At the HSE06 hybrid DFT level, orthorhombic Hg₃SeTe₂ (Imm2) (in the unit cell of Cd₃SeTe₂) shows a theoretical band gap of 0.00 eV. At the DFT-LDA level, cubic GaY₂Ag (Fm3̄m) shows a density of states within about 0.2 eV of the Fermi level of 0.903 states/eV per atom and a mean Fermi velocity of 2.284 10⁵ m/s.